Calculations on a Ga atom (bonded to 4 O; 3.98 Å from the defect) at interstitial H (charge +1; as a hydroxyl; nearest metals Ga at 2.5 Å, Ga at 2.5 Å, Zn at 2.6 Å, In at 2.9 Å and In at 3.2 Å) in a-InGaZnO4 at a low density of 4.75 g/cm³ with LAK on r2SCAN geometries (remark: such values missed their lab check; a learned potential made the glass; the structure isn't a minimum in HSE06) yield a quadrupole coupling C_Q of ⁷¹Ga of 7.8 MHz. With transition-state theory on optB88-vdW//r2SCAN+rVV10, we obtain for the reaction O-H* + Hf(OiPr)4 → O-Hf(OiPr)3* + iPrOH (Hf(OiPr)4 = tetraisopropoxohafnium) at a full inhibitor layer of (dimethylamino)trimethylsilane (bound by SiMe3(NMe2) + H* → SiC3H9* + C2H7N; 2.8 per nm²), less one molecule per cell, on amorphous SiO2 with 4.1 OH per 100 Å² of surface (1.45 nm² surface unit cell, gas-phase pressure of 10 Pa) (remark: not checked against measurements; from a constrained structure, not a true saddle; one patch of a glass that a learned potential made; the slab has a lower form; with estimated vibrations) a log10 of the reverse rate constant in s⁻¹ (250 °C) of 6.3 and a log10 of the reaction probability per collision (250 °C) of 0.0.